- β-Ga$_2$O$_3$, Mg$_{\mathrm{Ga}}$-H$_{\mathrm{i}}$ associate, charge +1, spin 1/2, on the Ga site with 6 O at a mean 2.00 Å, about C1 symmetry, nucleus: Mg with 6 O at 1.97 to 2.18 Å, part of the defect, 2.13 Å from the atom with the most spin: r2SCAN on HSE06 geometries magnesium-25 quadrupole coupling constant eQV_zz/h -9.59 MHz, local spin population from Voronoi analysis -0.004 electrons
- alpha-Al$_2$O$_3$, Mg$_{\mathrm{Al}}$-H$_{\mathrm{i}}$ associate, charge -1, spin 1/2, about C3 symmetry, nucleus: Mg with 1 H at 1.90 Å and 6 O at 1.99 to 2.07 Å, part of the defect, 1.9 Å from the atom with the most spin: HSE06 (remark: this charge is never the stable one) magnesium-25 quadrupole coupling constant eQV_zz/h 0.37 MHz, local spin population from Voronoi analysis 0.006 electrons, s-projected spin magnetization within the atom's PAW sphere -0.001 electrons, p-orbital spin population in the atom's PAW sphere 0.002 electrons, d-orbital spin population in the atom's PAW sphere 0.004 electrons
- beta-Si$_3$N$_4$, Mg$_{\mathrm{Si}}$-v$_{\mathrm{N}}$ associate, charge 0, spin 1/2, on the N site with 3 Si at a mean 1.73 Å, about Cs symmetry, nucleus: Mg with 3 N at 1.93 to 1.94 Å, part of the defect, 3.2 Å from the atom with the most spin: HSE06 (remark: this charge is never the stable one) magnesium-25 quadrupole coupling constant eQV_zz/h 23.0 MHz, asymmetry of the EFG tensor 0.22, local spin population from Voronoi analysis 0.120 electrons, s-projected spin magnetization within the atom's PAW sphere 0.004 electrons, p-orbital spin population in the atom's PAW sphere 0.008 electrons, d-orbital spin population in the atom's PAW sphere 0.002 electrons
- MgO, v$_{\mathrm{Mg}}$-v$_{\mathrm{Mg}}$ associate, charge -2, spin 1, about D2h symmetry, nucleus: Mg with 6 O at 2.04 to 2.16 Å, 2.11 Å from the atom with the most spin, mean of 4 alike: r2SCAN on HSE06 geometries magnesium-25 quadrupole coupling constant eQV_zz/h 4.40 MHz, local spin population from Voronoi analysis -0.005 electrons
- AlN, Mg$_{\mathrm{Al}}$ defect, charge 0, spin 1/2, about C3v symmetry, nucleus: Mg with 4 N at 1.99 to 2.25 Å, part of the defect, 2.25 Å from the atom with the most spin: r2SCAN on HSE06 geometries magnesium-25 quadrupole coupling constant eQV_zz/h 21.0 MHz, local spin population from Voronoi analysis 0.019 electrons
- 4H-SiC, Mg$_{\mathrm{Si}}$-v$_{\mathrm{C}}$ associate, 4H polytype, charge -1, spin 1/2, on the hexagonal site of C and the quasi-cubic site of Si, about Cs symmetry, nucleus: Mg with 3 C at 2.09 to 2.12 Å, part of the defect, 3.0 Å from the atom with the most spin: DD-PBE0 on HSE06 geometries magnesium-25 quadrupole coupling constant eQV_zz/h 16.7 MHz, local spin population from Voronoi analysis 0.033 electrons
- alpha-quartz SiO2 (space group P3221), Mg on Si's site next to P on Si's site, charge 0, spin 1/2, about C1 symmetry, nucleus: Mg with 4 O at 1.83 to 1.99 Å, part of the defect, 1.99 Å from the atom with the most spin: r2SCAN on HSE06 geometries (remark: HSE06, which gave the structure, may spread the hole too far) magnesium-25 quadrupole coupling constant eQV_zz/h -14.8 MHz, local spin population from Voronoi analysis -0.009 electrons
- ZnO, Mg$_{\mathrm{Zn}}$-v$_{\mathrm{Zn}}$ associate, charge -1, spin 1/2, about Cs symmetry, nucleus: Mg with 4 O at 1.88 to 1.98 Å, part of the defect, 3.36 Å from the atom with the most spin: HSE06 magnesium-25 quadrupole coupling constant eQV_zz/h -6.99 MHz, asymmetry of the EFG tensor 0.18, local spin population from Voronoi analysis -0.001 electrons
- cubic In$_2$O$_3$, Mg$_{\mathrm{In}}$ defect, charge +1, spin 1, on the In site with 6 O at a mean 2.19 Å, about C1 symmetry, nucleus: Mg with 6 O at 2.06 to 2.20 Å, part of the defect, 2.2 Å from the atom with the most spin: PBEsol on HSE06 geometries (remark: a lower, rearranged state exists) magnesium-25 quadrupole coupling constant eQV_zz/h 4.35 MHz, local spin population from Voronoi analysis -0.008 electrons
- InGaZnO$_4$ (space group P2/m, no. 10), Mg$_{\mathrm{Zn}}$-Zn$_{\mathrm{Ga}}$ associate, Ga and Zn ordered in rows, charge 0, spin 1/2, about C1 symmetry, nucleus: Mg with 5 O at 1.96 to 2.10 Å, part of the defect, 2.04 Å from the atom with the most spin: r2SCAN on HSE06 geometries magnesium-25 quadrupole coupling constant eQV_zz/h 7.43 MHz, local spin population from Voronoi analysis -0.005 electrons
- wurtzite GaN (space group P63mc), Mg on Ga's site, charge 0, spin 1/2, about C1 symmetry, nucleus: Mg with 4 N at 2.03 to 2.05 Å, part of the defect, 2.05 Å from the atom with the most spin: PBEsol on HSE06 geometries (remark: may not be the lowest state of this charge; the cell is far too small for this state; not a gapped ground state in this method) magnesium-25 quadrupole coupling constant eQV_zz/h -0.97 MHz, local spin population from Voronoi analysis 0.002 electrons
- baddeleyite-type HfO$_2$, Mg$_{\mathrm{Hf}}$ defect, charge -1, spin 1/2, about C1 symmetry, nucleus: Mg with 6 O at 2.02 to 2.25 Å, part of the defect, 2.17 Å from the atom with the most spin: r2SCAN on HSE06 geometries (remark: this charge is never the stable one) magnesium-25 quadrupole coupling constant eQV_zz/h 4.45 MHz, local spin population from Voronoi analysis -0.004 electrons
- tetragonal rutile SnO$_2$, Mg$_{\mathrm{Sn}}$ defect, charge +1, spin 3/2, about Cs symmetry, nucleus: Mg with 6 O at 1.96 to 2.22 Å, part of the defect, 2.18 Å from the atom with the most spin: PBEsol on HSE06 geometries (remark: a lower, rearranged state exists; the ground state is unsure; not a gapped ground state in this method) magnesium-25 quadrupole coupling constant eQV_zz/h 6.93 MHz, local spin population from Voronoi analysis -0.009 electrons